crystal & space group & system & method & remark & surface energy per unit area [J/m^2] \\
\hline
Al8 Ir2 Rh1(001) surface & Immm & 17.1 Å slab & HSE12s & doubtful: it includes the strain energy of another functional's geometry & 1.87 \\